Computed values

According to harmonic transition-state theory on rev-vdW-DF2, the reaction Ti(N(CH3)2)3(Cp)* → Ti(cyclo[CCHCHCHCH])(N(CH3)2)3* + H* on Si-terminated C54-TiSi2(111) precovered with 8.8 Cl per nm² (1.82 nm² cell) (remark: this method missed its lab check on clean surfaces' barriers; the surface itself rearranges; the layer rearranges into a lower form than its reference; an adsorbed state may be short-lived; counts from the reactant's rearranged layer; the top may be too high, as its layer is in a higher form than the reactant's; may include a further rebuilding of the surface; may be too fast, as any rise to the separated fragments isn't counted) has a log₁₀ of the forward rate constant kf (s⁻¹) at 200 °C of -15.4, a log₁₀ of the forward rate constant kf (s⁻¹) at 300 °C of -10.2 and a log₁₀ of the forward rate constant kf (s⁻¹) at 400 °C of -6.5.
At the r²SCAN with a full core hole level, an O atom (of a hydroxyl; neighbours In at 2.19 Å (which has 5 O), In at 2.27 Å (6 O), In at 2.29 Å (6 O); H at 0.987 Å; 0.99 Å from the defect) at interstitial H (charge +1; as a hydroxyl; nearest metals In at 2.6 Å, In at 2.7 Å, In at 2.8 Å, Zn at 3.0 Å and In at 3.1 Å) in amorphous ternary oxide containing indium and zinc in a mole ratio of 1 to 1 (spectral broadening 1 eV, measured ZnO peak used as the energy calibration standard) (remark: not checked against measurements; a learned potential made the glass) shows an O K-edge XANES peak height (absolute cross section, peak 1 of 3) of 0.67 Mb, a cross section at the 2nd of 3 maxima in the O K-edge NEXAFS of 1.05 Mb and an O K-edge XANES intensity at the top of peak 3 of 3 (as a cross section) of 1.24 Mb.